Q: What does GGA-PBE give for Zr$_{3}$CN$_{2}$ [Immm, no. 71]?
A: The average DOS within approximately ±0.4 eV of the Fermi level is 0.285 states/eV per atom, the direction-averaged Drude plasma frequency is 6.678 eV, the direction-averaged ρλ is 9.562 10⁻¹⁶ Ω m² and the ΔE$_{mix}$ vs. Fm$\bar{3}$m ZrN and Fm$\bar{3}$m ZrC is -42.70 meV atom⁻¹.

Task: estimate the revPBE result for WCu$_{5}$ [P6$_{3}$22, no. 182].
Answer: average DOS within approximately ±0.4 eV of the Fermi level 0.680 states/eV per atom

Q: What does r²SCAN give for N on the O site (N$_{O}$) (next to 2 Ir and 1 Ti) in TiIrO$_{4}$ [Cmmm, no. 65] (12.5% N)?
A: The average DOS within approximately ±0.4 eV of the Fermi level is 0.253 states/eV per atom.

Task: estimate the GGA-PBE result for Sn on the Pb site (Sn$_{Pb}$) in PdPb$_{2}$ [I4/mcm, no. 140] (1 in 16).
Answer: average DOS within approximately ±0.4 eV of the Fermi level 0.489 states/eV per atom

Task: estimate the r2SCAN+D3(BJ) result for TiMoSe$_{4}$ [P$\bar{6}$m2, no. 187].
Answer: average DOS within approximately ±0.4 eV of the Fermi level 0.274 states/eV per atom

Q: What does r2SCAN+D3(BJ) give for a neutral Te monovacancy (V$_{Te}$) (next to 1 Sn and 2 Zr) in a sheet of ZrSnTe$_{4}$ (36-atom cell)?
A: The average DOS within approximately ±0.4 eV of the Fermi level is 0.274 states/eV per atom.

Task: estimate the SCAN result for D023 ZrAl3 [I4/mmm].
Answer: average DOS within approximately ±0.4 eV of the Fermi level 0.255 states/eV per atom

Q: What does GGA-PBEsol give for Zr on the Hf site (Zr$_{Hf}$) (site 5 of 5) in Hf$_{7}$TiC$_{4}$N$_{4}$ [Pmm2, no. 25] (1 in 14)?
A: The average DOS within approximately ±0.4 eV of the Fermi level is 0.197 states/eV per atom.

Q: What does DFT-LDA give for Au$_{3}$Ag [R$\bar{3}$m, no. 166] (remark: doubtful)?
A: The average DOS within approximately ±0.4 eV of the Fermi level is 0.353 states/eV per atom.

Q: What does GGA-PBEsol give for Sn on the In site (Sn$_{In}$) in Ni$_{4}$Al$_{3}$In [Im$\bar{3}$m, no. 229] (1 in 4)?
A: The average DOS within approximately ±0.4 eV of the Fermi level is 0.447 states/eV per atom.

Q: What does GGA-PBEsol give for W on the Re site (W$_{Re}$) in hexagonal rhenium diboride (1 in 8)?
A: The average DOS within approximately ±0.4 eV of the Fermi level is 0.238 states/eV per atom.

Task: estimate the DFT-LDA result for Fe$_{3}$Ag [Pm$\bar{3}$m, no. 221].
Answer: average DOS within approximately ±0.4 eV of the Fermi level 1.016 states/eV per atom, spin polarization near E$_{F}$ -49.38 % and maximum local spin moment 2.501 μB

Task: estimate the r²SCAN result for Fe substituting for Ni in CoNiCuAl3 [C2] (1 in 4).
Answer: average DOS within approximately ±0.4 eV of the Fermi level 0.366 states/eV per atom, spin polarization near E$_{F}$ -11.83 %, net spin magnetization integrated over the cell 3.904 μB and maximum local spin moment 1.394 μB

Q: What does vdW-DF-C09 give for ε-Fe2N-type ditungsten carbide?
A: The average DOS within approximately ±0.4 eV of the Fermi level is 0.578 states/eV per atom.

Q: What does GGA-PBEsol give for Li$_{2}$Ga$_{2}$SiGe [P$\bar{4}$m2, no. 115]?
A: The average DOS within approximately ±0.4 eV of the Fermi level is 0.062 states/eV per atom.

Q: What does GGA-PBE give for O on the N site (O$_{N}$) (site 5 of 5) in Ga$_{4}$Al$_{2}$N$_{5}$P [P3m1, no. 156] (20% O)?
A: The average DOS within approximately ±0.4 eV of the Fermi level is 0.166 states/eV per atom.

Task: estimate the PW91 result for Mn on a lattice site (Mn$_{Ir}$) in hcp iridium [P6$_{3}$/mmc, no. 194] (6.25% Mn).
Answer: average DOS within approximately ±0.4 eV of the Fermi level 1.195 states/eV per atom, spin polarization near E$_{F}$ 5.72 %, net spin magnetization integrated over the cell 2.309 μB and maximum local spin moment 2.878 μB

Task: estimate the GGA-PBE result for a neutral B monovacancy (v$_{B}$) (site 2 of 2) in ScVB$_{4}$ [Pmmm, no. 47] (24-atom cell).
Answer: average DOS within approximately ±0.4 eV of the Fermi level 0.333 states/eV per atom

Q: What does GGA-PBEsol give for Al on the Ga site (Al$_{Ga}$) (6-fold site) in InGaSb$_{2}$ [Cm, no. 8] (1 in 8)?
A: The average DOS within approximately ±0.4 eV of the Fermi level is 0.386 states/eV per atom.

Q: What does GGA-PBE give for RbAu$_{4}$In$_{2}$ [I4/mcm, no. 140] (remark: doubtful)?
A: The average DOS within approximately ±0.4 eV of the Fermi level is 0.326 states/eV per atom.

Q: What does optB88-vdW give for As on the Se site (As$_{Se}$) (site 3 of 6) in Pt$_{4}$SSe$_{6}$Te [P3m1, no. 156] (1 in 24)?
A: The average DOS within approximately ±0.4 eV of the Fermi level is 0.264 states/eV per atom.

Task: estimate the r²SCAN result for a neutral Ti monovacancy (V$_{Ti}$) (site 6 of 7) in HfTi$_{7}$Si$_{8}$ [Pm, no. 6] (32-atom cell).
Answer: average DOS within approximately ±0.4 eV of the Fermi level 0.434 states/eV per atom

Q: What does r²SCAN give for Zn on the Pt site (Zn$_{Pt}$) (next to 2 Ge, 2 Ni, 2 Pt and 4 Si) in PtNiGeSi [Pm, no. 6] (1 in 8)?
A: The average DOS within approximately ±0.4 eV of the Fermi level is 0.336 states/eV per atom.

Task: estimate the GGA-PBEsol result for Sb on the Ge site (Sb$_{Ge}$) in GeSi$_{4}$C [P3m1, no. 156] (1 in 4).
Answer: average DOS within approximately ±0.4 eV of the Fermi level 0.146 states/eV per atom